Calculated properties

We ran DFT (PBE) on In_Mo in a sheet of ordered W0.5Mo0.5S2 (with 16.7% indium and +1% equibiaxial strain in the sheet plane) and found that its largest spin moment on one atom is 0.348 μB.
We ran HSE06 hybrid DFT on Bi substituting for Se in WVS3Se (P3m1) (1 in 4) and found that its largest spin moment on one atom is 0.997 μB.